Simulation summary

crystal  system  functional  remark  segregation energy from the same defect in bulk Al3Sc (negative if bound) [eV]
diffusion of the interstitial O along the coincidence interface of Al3Sc(111) with O-terminated α-quartz SiO2(0001)  3:4 coincidence cell, rotation angle 30°, SiO$_2$ strained by 1.7% and 1.7%  DFT (r2SCAN)  this method missed its lab check; an idealized interface; a lower structure may exist  -2.32
diffusion of the interstitial C along the coincidence interface of Al3Sc(111) with Ti-terminated TiN(111)  matched at 1:4 surface cells, rotated by 0°, TiN strained by -3.4% and -3.4%  RPBE  the same calculation in r2SCAN missed its lab check; an idealized interface  -0.61
diffusion of the pair of substitutional S and a vacancy on Al sites along the Σ5 (310)[001] symmetric tilt grain boundary in L12 Al3Sc  -  RPBE  not checked against measurements  -2.18
diffusion of the Sc vacancy along the coincidence interface of Al3Sc(111) with N-terminated WC-type TaN(0001)  1:4 coincidence cell, rotation angle 0°, TaN strained by -1.6% and -1.6%  DFT (r2SCAN)  this method missed its lab check; an idealized interface  -0.67